First-principles data

gaseous GeCl4(py), name: tetrachloro(pyridine)germanium
functional: G0W0@ωB97X-D3(BJ)//ωB97X-D3(BJ)
binding energy of occupied level 1 (counted from the highest, with levels of like energy grouped): 10.4 eV
binding energy of occupied level 2 (counted from the highest, with levels of like energy grouped): 10.8 eV
binding energy of occupied level 3 (counted from the highest, with levels of like energy grouped): 11.1 eV
binding energy of occupied level 4 (counted from the highest, with levels of like energy grouped): 11.2 eV
binding energy of occupied level 5 (counted from the highest, with levels of like energy grouped): 11.3 eV
binding energy of occupied level 6 (counted from the highest, with levels of like energy grouped): 11.7 eV

RuO4 adsorbed on bare hexagonal La2O3(0001), coverage 0.83 per nm², intact
functional: r²SCAN+rVV10
remark: not checked against measurements
adsorption energy (negative if bound): -1.29 eV

ferroelectric orthorhombic HfO2, Al–Y defect pair (Al_Hf–Y_Hf), charge -1, spin 1/2, about C1 symmetry, nucleus: Hf with 7 O at 2.02 to 2.29 Å, 2.29 Å from the atom with the most spin
functional: HSE06 hybrid DFT
remark: this charge is never the stable one; the electron may be partly the host's own
net spin on the atom (in its Voronoi cell): -0.007 electrons
net d spin on the atom (in its PAW sphere): -0.006 electrons

amorphous SiO2 with 4.1 OH per nm², C atom (in C2H6NSb; bonded to 3 H and N; one of 2 alike) of the adsorbed product of the step O-H* + O-Sb(NMe2)2* → (O)2Sb(NMe2)* + HNMe2 (earlier: Sb(NMe2)3 binds at O-H and loses NMe2 as HNMe2), coverage 0.69 per nm²
functional: r²SCAN on r²SCAN+rVV10 geometries
remark: one small patch, and a learned potential made the glass; the surface is metastable, as it has a lower form; the product may have lower forms
Bader charge of C (ground state): 0.38 e
range of the initial-state C 1s shifts over the like atoms (highest less lowest): 0.15 eV

MoSi2 in I4/mmm, In on Si's site
functional: r2SCAN meta-GGA
Bader charge of In: 0.29 e
magnetic moment of In: 0 μB
relaxation volume: 9.3 Å³
shortest In-Si distance: 2.65 Å
shortest In-Mo distance: 2.67 Å

β-Si3N4 (0001) slab with 6.0 surface NH2 and 6.0 surface NH per square nanometer, etch step (*N)2(*NH)Si(NH2) + HCl(g) + H2O(g) → (*N)2(*NH)SiCl + H2O(g) + NH3(g) (HCl replacing NH2, with H2O as the proton's relay), surface area of 1.50 nm² per cell
functional: transition-state theory on ωB97M-V//r²SCAN+rVV10
remark: r2SCAN+rVV10 missed its lab check on barriers; a higher saddle may lie on the way; the saddle covers only a later part of the step
log10 of the rate constant of crossing the barrier in s⁻¹ (from the adsorbed state, 25 °C): -20.7
log10 of the rate constant of crossing the barrier in s⁻¹ (from the adsorbed state, 250 °C): -5.9
log10 of the rate constant of crossing the barrier in s⁻¹ (from the adsorbed state, 600 °C): 2.1

Si0.5Ge0.5(100) surface with OH on the dimer Si and H on the dimer Ge, in a zigzag pattern along each row, band of the symmetric C-H stretch of CH3 bonded to Si (3 modes per cell) at the reacting site after the step O-H* + SiMe3(NMe2) → O-SiMe3* + HNMe2, in-plane cell area of 1.2 nm²
functional: GGA-PBEsol
remark: not checked against measurements; one random arrangement of the alloy; the product may have lower forms
infrared intensity (per cell, field normal to the surface): 1.8 km/mol

a-Ga-Zn-O (cation ratio Ga:Zn = 1:2), O atom (bonded to 1 Ga and 3 Zn; 2.97 Å from the defect) at an O vacancy holding one H (charge +1; as H on metal; the missing O was bonded to 1 Ga and 3 Zn; nearest metals Zn at 1.8 Å, Zn at 1.9 Å, Zn at 2.8 Å, Ga at 3.0 Å and Zn at 3.2 Å)
functional: r2SCAN meta-GGA
remark: not checked against measurements; a learned potential made the glass; includes a lasting rearrangement of the glass; without the cell's charged background, about 0.2 eV higher per unit of positive charge; with the core hole its sign may differ
initial-state O 1s binding-energy shift (relative to its element's mean in the defect-free film): 0.15 eV
initial-state O 1s binding-energy shift (relative to the same atom without the defect): -0.03 eV